Simulation summary

Zr4CoGa3 in Pmm2 by PET-OMat-S (machine-learned potential) -> mean atomic volume 19 Å^3/atom
As2OS2 in C2/m by HSE06+D3 -> mean atomic volume 19 Å^3/atom